Computed values

compound	system	theory	remark	result
SiO$_2$ (amorphous, 4.1 surface OH per nm²)	Ga atom (bonded to 3 O of the surface) of the adsorbed product of the step O-H* + (O)2GaEt* → (O)3Ga* + C2H6 (earlier: GaEt3 binds at O-H and loses Et as C2H6, then the grafted group loses Et as C2H6 to another O-H), coverage 0.69 per nm²	r2SCAN ΔSCF on r2SCAN+rVV10 geometries	its lab check passed, but had no case like this; one small patch, and a learned potential made the glass; the surface is metastable, as it has a lower form; its calibration, in a metal, may not carry over; the product may have lower forms	Ga 2p3/2 XPS binding energy referred to the vacuum level of the surface before adsorption and calibrated to a single measured peak 1125.26 eV
anatase phase of TiO$_2$	(112) film at +2% biaxial strain, space group C2/c, the ideal anatase cell's axes a ≤ b	LDA	the same calculation in r2SCAN+rVV10 missed its lab check; r2SCAN+rVV10 missed a lab check of how strain shifts anatase's soft mode	soft-mode frequency along the a axis 233 1/cm; soft phonon frequency for polarization along b 233 1/cm; frequency of the soft mode polarized along c 335 1/cm; relative contribution of the soft mode to the lattice dielectric constant along a 0.44; soft-mode share of the b-axis lattice permittivity 0.44; fraction of the c-axis ionic permittivity due to the soft mode 0.96